Simulation summary

compound; symmetry; case; experiment; method; remark; result
rock salt scandium(III) nitride(1 0 0) surface; -; -; -; DFT (r2SCAN); -; surface energy σ 1.36 J/m²
NiPd4; P-3m1; -; -; DFT (r2SCAN); -; "ρ 11.25 g/cm³; energy above the convex hull of competing phases 15 meV/atom; E_coh per atom 4.21 eV/atom; total DOS at the Fermi energy 0.82 per eV per atom"
NbCo3P2; Pmn2_1; -; -; r²SCAN+rVV10; -; E_form -0.67 eV/atom
SrRu2O6; P-31m; -; ordered moment = 1.3 μB (for Ru); hybrid DFT (HSE06); -; "maximum atomic magnetic moment μ_max 1.56 Bohr magnetons; volume magnetization μ0M 0.00 T; magnetic energy difference ΔE = E_other − EFM (lowest-energy other order) -127.9 meV per magnetic atom"
CrTi2N4; Fd-3m; (310) surface; -; DFT (r2SCAN); -; surface energy σ 1.25 J/m²
TiTaFe6; R-3m; double counting: fixed, bands: r2scan, kelvin: 600; -; r²SCAN+DMFT at 600 K with a fixed double counting, paramagnetic; -; "Eg (DMFT, paramagnetic) 0.0 eV; maximum persistent local magnetic moment along one axis in the paramagnetic state (DMFT) 1.10 Bohr magnetons; largest instantaneous local magnetic moment along one axis from DMFT 2.07 Bohr magnetons"
Cr2TiN2; C2/m; double counting: following, bands: pbesol, kelvin: 600; -; PBEsol+DMFT at 600 K; -; spectral weight on magnetic ions normalised to the total at the poorer edge of the DMFT energy gap, assigned 0 if there is no gap or a broad band sets it 0.00 %
PAt3O4; Pbcn; -; -; r²SCAN+rVV10; -; average volume per atom 22.8 A^3/atom
SrTi4V3O12; C2/m; -; -; r²SCAN+U, by a search for non-collinear orders; -; M_tot (noncollinear) 0.36 μB per formula unit
CoSnF7; P2_1; -; -; r²SCAN+U+rVV10; -; E_form -2.38 eV/atom
NdAlBi2; P2_1/c; -; -; r²SCAN+rVV10; -; "ρ 8.51 g/cm³; energy above the convex hull of competing phases 41 meV/atom; total DOS at the Fermi energy 0.24 per eV per atom"
BaAlSn3; C2/m; -; -; DFT (r2SCAN); -; E_form -0.38 eV/atom
Nb2PdSn2; Pnma; -; -; DFT (r2SCAN); the magnetic order is undecided; "maximum atomic magnetic moment μ_max 0.17 Bohr magnetons; volume magnetization μ0M 0.06 T; abs((N_↑ − N_↓)/(N_↑ + N_↓)) at EF 21 %; magnetic energy difference ΔE = E_other − EFM (lowest-energy other order) 1 meV per magnetic atom"
TiMn2N; I4/mmm; -; -; DFT (r2SCAN); -; B0 135 GPa
ZnO (zinc monoxide); I4/mcm; -; "ZnO (hexagonal (6mm), P63mc): density = 5.68 g/cm³ (single crystal); ZnO (wurtzite, P63mc): cohesive energy = 3.76 eV per atom"; DFT (r2SCAN); -; "ρ 5.33 g/cm³; energy above the convex hull of competing phases 143 meV/atom; E_coh per atom 3.62 eV/atom"
SnCF8; P31m; -; -; r²SCAN+rVV10; -; magnetization M 0.00 Bohr magnetons per atom